Compound  Functional  Mo–N distance in the transition state, breaking bond [Å]  ν_imag of the transition state (magnitude, slab frozen) [1/cm]  net Bader charge of the adsorbate at the transition state [e]  Zero-point energy contribution to the forward activation barrier [eV]
reaction Mo(N(CH3)2)3* → Mo(N(CH3)2)2* + N(CH3)2* on Mo/Si-terminated tetragonal MoSi2(110)  rev-vdW-DF2  3.13  68  -0.92  -0.01